DFT results

## NiTmO3 (Pnma)
r²SCAN+U results
Ni local moment (4f moments not included): 1.13 μ_B

## Ti2Gd2O5S2 (I4/mmm)
DFT (r2SCAN) results
formation energy relative to the convex hull: 0.0 meV/atom
E_coh per atom: 6.58 eV/atom
ρ: 5.54 g/cm^3

## AlGa2Au4Ca (R-3m)
DFT (r2SCAN) results
modulus of the gallium nuclear quadrupole coupling e²Qq/h: 44.3 MHz
highest nuclear quadrupole resonance frequency of gallium: 22.2 MHz
aluminum electric field gradient (V_zz): 0.82 ×10²¹ V/m²
η_Q(Al): 0.00
modulus of the aluminum nuclear quadrupole coupling e²Qq/h: 2.91 MHz
highest nuclear quadrupole resonance frequency of aluminum: 0.872 MHz

## SrS4O13 (C2/c)
DFT (r2SCAN) results
average volume per atom: 14 Å3/atom

## Pt2Te3 (R-3c)
hybrid DFT (HSE06) results
theoretical band gap: 0.0 eV

## AuCdNaTe2 (Pccm)
r²SCAN with spin–orbit coupling results
spin splitting ΔE_VB: 0.00 meV
valence-band spin-splitting coefficient α: 0.00 eV Å
energy separation of the spin-split conduction bands: 0.00 meV
k-linear conduction-band spin-splitting coefficient: 0.00 eV Å

## IrTaHf2 (P4/mmm), recoil-free γ-ray resonance absorption by iridium-193
DFT (r2SCAN) results
Ir isomer shift relative to Ir metal: 1.29 mm/s

## La7Y2 (P-62m)
DFT (r2SCAN) results
d ln M/d ln V: 6.02
inverse volume compressibility: 24.1 GPa

## Zn5Pt2Sc4 (P2/m)
DFT (r2SCAN) results
stiffness matrix element C11: 170 GPa
stiffness matrix element C12: 49.7 GPa
stiffness matrix element C13: 71.7 GPa
stiffness matrix element C22: 95.5 GPa
stiffness matrix element C23: 67.7 GPa
stiffness matrix element C33: 145 GPa

## Zr2AgTeO8 (C2/m)
DFT (r2SCAN) results
energy separation to the next valence band of the same spin: 0.08 eV

## FeCuBi2O6 (R3)
r²SCAN+U results
stiffness matrix element C15: 1.6 GPa

## CuGeSe3 (P21/m)
r²SCAN+rVV10 results
N(E_F): 0.27 per eV per atom